- amorphous SiO2 with 4.1 OH per nm², HfCl4 adsorbed on a full inhibitor layer of tris(dimethylamino)(methyl)silane (bound by SiMe(NMe2)3 + H* → SiC5H15N2* + C2H7N; 1.4 per nm²), less one molecule per cell,, 1.45 nm² cell: optB88-vdW//r2SCAN+rVV10 (remark: not checked against measurements; one patch of a glass that a learned potential made; the slab has a lower form) molecular adsorption energy (negative if bound) -1.46 eV
- amorphous Si3N4, surface groups: 4.3 NH2/nm² + 4.3 NH/nm², (1-ethyl-1,4-cyclohexadiene)(ethylbenzene)ruthenium adsorbed on a full inhibitor layer of acetic acid (bound by AcOH + NH2* → C2H3O2* + NH3; 4.3 per nm²), 1.16 nm² of surface per supercell: HSE06-D3(BJ)//r2SCAN+rVV10 (remark: not checked against measurements; crowded by its periodic images; one patch of a glass that a learned potential made; the slab has a lower form) molecular adsorption energy (negative if bound) -0.96 eV
- (2×1) oxygen-covered W(110) surface (½ ML in threefold sites), HfCl4 adsorbed, 1.13 nm² of surface per supercell: optB88-vdW//r2SCAN+rVV10 (remark: not checked against measurements) molecular adsorption energy (negative if bound) -1.82 eV
- Ru(0001), with a quarter layer of O in hcp hollows (2×2), RuO4 adsorbed, 1.01 nm² cell: RPBE//r2SCAN+rVV10 (remark: not checked against measurements; a lower, reacted state exists) molecular adsorption energy (negative if bound) -1.30 eV
- non-crystalline Al2O3 with 7.2 surface OH groups per square nanometer, WF6 adsorbed on a full inhibitor layer of acetic acid (bound by AcOH + OH* → C2H3O2* + H2O; 5.4 per nm²), less one molecule per cell,, 1.11 nm² of surface per supercell: r2SCAN+rVV10 (remark: not checked against measurements; one patch of a glass that a learned potential made; the reference layer relaxed to a lower form; the slab has a lower form) molecular adsorption energy (negative if bound) -0.55 eV
- bare (100) face of TiN, (2,4-dimethylpentadienyl)(ethylcyclopentadienyl)ruthenium adsorbed on a full inhibitor layer of trimethoxy(propyl)silane (bound by Si(nPr)(OMe)3 → SiC5H13O2* + CH3O*; 1.7 per nm²), 1.78 nm² of surface per supercell: r2SCAN+rVV10 (remark: not checked against measurements; its electronic state is in doubt) molecular adsorption energy (negative if bound) -0.65 eV
- bare Cu(111) surface, tricarbonyl(trimethylenemethane)ruthenium adsorbed on a full inhibitor layer of 1-octanethiol (bound by OctSH → C8H17S* + ½ H2; 6.1 per nm²), 1.48 nm² of surface per supercell: r2SCAN+rVV10 (remark: not checked against measurements) molecular adsorption energy (negative if bound) -0.31 eV
- non-crystalline Ta2O5 with 4.7 surface OH groups per square nanometer, MoF6 adsorbed, 1.27 nm² of surface per supercell: rev-vdW-DF2//r2SCAN+rVV10 (remark: not checked against measurements; includes a surface proton's move; one patch of a glass that a learned potential made; the slab has a lower form) molecular adsorption energy (negative if bound) -1.33 eV
- bare Mo(110) surface, bis(ethylbenzene)molybdenum adsorbed on a full inhibitor layer of acetylacetone (enol) (bound by Hacac → C5H7O2* + ½ H2; 3.3 per nm²), less one molecule per cell,, 1.54 nm² of surface per supercell: rev-vdW-DF2//r2SCAN+rVV10 (remark: not checked against measurements) molecular adsorption energy (negative if bound) -0.79 eV